L12 Ga3Sc in Pm-3m by HSE06 -> heat of formation -0.53 eV per atom
MnBPb in P2_1/m by HSE06 -> net magnetization 1.39 μB per atom